{"formula": "tungsten aluminium boride MAB phase", "case": "r2SCAN-optimized geometry with lattice parameters c < a < b", "xc": "PBEsol + Boltzmann transport with a constant mean free path", "remark": "the same calculation in r2SCAN missed its lab check; so anisotropic that a polycrystal's value can lie far from the mean", "1/(e·abs(mean R_H)) at 295 K [×10²² cm⁻³]": 0.732, "Hall mobility at 295 K divided by the mean free path in nm [cm²/Vs]": 3.86}
{"formula": "gas-phase EI fragmentation pathway CF₂I₂ + e⁻ → CFI₂ + F⁺ + 2e⁻", "xc": "ωB97M-V//ωB97X-D3(BJ)", "thermochemical threshold at 0 K [eV]": 22.21}
{"formula": "interstitial oxygen in amorphous indium zinc oxide (In:Zn = 1:3)", "case": "at a site where it rests at charge 0 as a peroxide ion, with O bonded to Zn at 2.07 Å, In at 2.28 Å, In at 2.41 Å, and O bonded to Zn at 2.05 Å, Zn at 2.10 Å, In at 2.22 Å, Fermi level at the conduction band minimum, against ½O2", "xc": "r²SCAN", "remark": "a learned potential made the glass; not checked against measurements, and a related check on crystals missed; one site in one model; includes a lasting rearrangement of the glass", "energy of formation for charge state 0 [eV]": 0.58}
{"formula": "polar orthorhombic (space group No. 29) ZrO₂ co-substituted with Al (3.12% of cation sites) and Sc (3.12% of cation sites) plus compensating O-site vacancies (1.56% of O sites)", "case": "at zero stress, single quasirandom Zr₃₀AlScO₆₃ supercell without domain walls, tensor axes: 1 long axis, 3 along P (P = 0 in fluorite)", "xc": "HSE", "remark": "not checked against measurements", "piezoelectric stress coefficient e33 [C/m²]": -1.19, "piezoelectric stress coefficient e31 [C/m²]": -1.84, "piezoelectric stress coefficient e32 [C/m²]": -1.65, "piezoelectric stress coefficient e15 [C/m²]": -0.29, "piezoelectric stress coefficient e24 [C/m²]": 0.74}
{"formula": "Si (elemental silicon)", "case": "Fe–Ge defect pair (Feᵢ–Ge_{Si}), charge +1, spin 3/2, about Cs symmetry, nucleus: Fe with 9 Si at 2.41 to 2.79 Å and 1 Ge at 2.83 Å, part of the defect and with the most spin", "xc": "r2SCAN on HSE06 geometries", "local spin population from Voronoi analysis [electrons]": 2.577}
{"formula": "Ga-doped tetragonal (P42/nmc) ZrO₂ with Ga on 12.5% of cation sites and compensating vacancies on 3.12% of O sites", "case": "film constrained in plane to the (111) net of the polar phase, biaxially strained by +2%, own lowest-energy orientation, alloy modeled by one Zr₂₈Ga₄O₆₂ SQS", "xc": "r2SCAN+rVV10", "remark": "this method missed its lab check; the tetragonal cell is distorted, and is tetragonal only on average", "average clamped static dielectric constant": 30.5, "clamped static out-of-plane κ for a fourfold axis about 55° to the film normal": 31.4, "lowest principal static dielectric constant at constant strain": 21.7, "intermediate principal static dielectric constant (strain-clamped)": 33.4, "largest principal static dielectric constant at fixed strain": 36.2}
{"formula": "aqueous Si-Ge scission with F⁻ as the etching species (SiH₂(OH)-Ge(GeH₃)₃ cluster for SiGe)", "case": "explicit solvation by 3 further H2O, 1 mol dm⁻³ etchant, by an associative mechanism", "xc": "ωB97M-V/C-PCM//B3LYP-D4", "remark": "this method missed its lab check", "relative Gibbs energy of the post-reaction complex (25 °C, separated reactants as zero) [kJ/mol]": -35.5}
{"formula": "SiO₂ on Si₀.₇₅Ge₀.₂₅(001) pseudomorphic to Si", "case": "Si dangling bond (backed by two Si and one Ge, a model of the Pb1 centre) near the interface, 1.0 Å into the Si0.75Ge0.25 from interface 1, total charge +1, reaction: Si-H + H in a bond of the channel → bare Si + H2", "xc": "HSE", "remark": "one path at one site in one model; the H2 is bound to the site; the reactants have a lower arrangement; this method missed its lab check", "E(initial) − E(neutral DB) − E(H₂, gas) − E(hole at Si₀.₇₅Ge₀.₂₅ VBM) [eV]": 0.12}
{"formula": "CH₂CHCC* dissociation to CHCHCC* + H* at the (321) surface of molybdenum", "xc": "r2SCAN+rVV10//rev-vdW-DF2", "remark": "the same calculation in rev-vdW-DF2 missed its lab check", "energy barrier for the surface reaction from the adsorbed initial state [eV]": 0.59}
{"formula": "gas-phase ion-pair formation e⁻ + iPrNH2 → CH3CH(CH2)NH2⁺ (rearranged) + H⁻ + e⁻", "case": "parent molecule: isopropylamine", "xc": "CCSD(T)//ωB97X-D3(BJ)", "remark": "not checked against measurements", "thermochemical threshold at 0 K [eV]": 8.42}
{"formula": "a free-standing (011) film of 4 cation layers cut from monoclinic (P21/c) ZrO2", "case": "bare", "xc": "r2SCAN+rVV10", "remark": "not checked against measurements", "average bond distance in metal layer 1 counting inward from the surface (mean of top and bottom) [angstrom]": 2.077, "average bond distance in metal layer 2 counting inward from the surface (mean of top and bottom) [angstrom]": 2.134}
{"formula": "AlB2-type magnesium diboride", "xc": "r2SCAN + Boltzmann transport with electron-phonon scattering", "remark": "this method missed its lab check on Hall coefficients for a constant mean free path", "ordinary R_H (B ∥ a, B → 0, 295 K) [×10⁻¹⁰ m³/C]": -0.458, "weak-field ordinary Hall constant at 295 K for a c-axis field (positive if hole-like) [×10⁻¹⁰ m³/C]": 1.69, "direction-averaged ordinary low-field Hall coefficient R_H at 295 K (negative for electrons) [×10⁻¹⁰ m³/C]": 0.258, "295 K Hall mobility calculated from directional means (phonon scattering only) [cm²/Vs]": 4.1}
{"formula": "an adatom of Sn on free-standing monolayer 1T-SnSe2", "xc": "rev-vdW-DF2", "remark": "depends on the cell's size; a carrier spreads over the cell; not checked against measurements", "neutral defect formation energy (α-tin reference) [eV]": -0.30, "formation energy at q = 0 under tin-rich conditions [eV]": -0.30, "formation energy at q = 0 under selenium-rich conditions [eV]": 0.51}
{"formula": "B_S point defect in suspended monolayer 2H-MoS₂", "xc": "dielectric-dependent range-separated hybrid r2SCAN", "most stable charge state for E_F at midgap [e]": -1, "maximum stable charge state [e]": 1, "lowest stable charge state [e]": -1}
{"formula": "AlAs (aluminium arsenide)", "case": "Ru on the Al site, charge state +1, free-carrier scattering neglected", "xc": "r2SCAN + T-matrix and Boltzmann transport", "remark": "this method missed its lab check on dopants that give free carriers; the defect's scattering is probably a little low", "defect density required to reduce the lattice thermal conductivity by 10% at 300 K [cm^-3]": 5.4e+18, "defect density required to reduce the lattice thermal conductivity by 50% at 300 K [cm^-3]": 7.4e+19}
{"formula": "3-layer stack of WSi2N4 in AbBcBbA BaAcAaB AbBcBbA stacking", "case": "anion positions in capital letters, lowest atomic plane first", "xc": "LDA", "remark": "not checked against measurements; the LDA lacks long-range dispersion", "interlayer binding energy per van der Waals gap [meV/Å²]": 12.71}